Simulation summary

Calculations on CrV₂MoN₄ (space group P3m1) with PBEsol yield an elastic stiffness coefficient c33 of 861.2 GPa, an elastic stiffness coefficient c44 of 276.6 GPa, a ν_VRH of 0.211, an aggregate compressional wave velocity V_P of 9.874 km/s, a shear sound speed (polycrystalline) of 5.979 km/s and an elastic-constant Debye temperature T_D of 960.6 K.